crystal; system; theory; remark; last normal stress before it first gives way [GPa]
fcc Al Σ9 (221)/[1-10] symmetric tilt GB with Ga substituted for Al; 0 K tensile test normal to the grain boundary with no lateral cell relaxation, one Ga atom for every 0.48 nm² of boundary, 80-site bicrystal model measuring 5.6 Å in its narrowest direction with a boundary every 14 Å; r2SCAN; not checked against measurements; 8.5